DFT results

Within a fit to the RPA's screening (on r2SCAN's bands), 4H-SiC [P63mc] is found to have a screening wave vector of 1.43 Å⁻¹.

Within a fit to the RPA's screening (on r2SCAN's bands), Mg2 N3 Nb1 [C2/c] is found to have a screening wave vector of 1.35 Å⁻¹.

Ca1 Hf4 O12 Sr3 [Pm] was studied in a fit to the RPA's screening (on r2SCAN's bands), where its screening wave vector equals 1.43 Å⁻¹.

Bi1 In1 S3 [Cmc21] was studied in a fit to the RPA's screening (on r2SCAN's bands), where its screening wave vector equals 1.23 Å⁻¹.

ilmenite-type ZnGeO3 [R-3] was studied in a fit to the RPA's screening (on r2SCAN's bands), where its screening wave vector equals 1.49 Å⁻¹.

Within a fit to the RPA's screening (on r2SCAN's bands), pyrite-type magnesium ditelluride is found to have a screening wave vector of 1.17 Å⁻¹.

Within a fit to the RPA's screening (on r2SCAN's bands), As1 In1 Te1 [Pnma] is found to have a screening wave vector of 1.16 Å⁻¹.

Hg1 O2 Zn1 [R-3m] was studied in a fit to the RPA's screening (on r2SCAN's bands), where its screening wave vector equals 1.37 Å⁻¹.

orthorhombic indium monosulfide was studied in a fit to the RPA's screening (on r2SCAN's bands), where its screening wave vector equals 1.24 Å⁻¹.

Mg2CdZn2S5 [P1] was studied in a fit to the RPA's screening (on r2SCAN's bands), where its screening wave vector equals 1.23 Å⁻¹.